Computed values

When In4Sn4BiSb3 in P-43m is calculated with DFT (PBEsol) (remark: doubtful), the density of states within about 0.4 eV of the Fermi level is 0.485 states/eV per atom.

When 1T-vanadium diselenide is calculated with r²SCAN+rVV10, the magnetic moment is 0.4 μB per atom.

We ran PET-OMat-S+D3(BJ) (machine-learned potential) on Cd3Mg2S3Te2 in R3m ([11-20] axis strained uniaxially by +1.6%) and found that its volume is 28 Å³ per atom.

When GdMn3Ti2 in P4/mmm is calculated with DFT (r2SCAN) (remark: not the ground state; doubtful), the lowest optical phonon at the zone centre (negative if imaginary) is 55.35 cm⁻¹.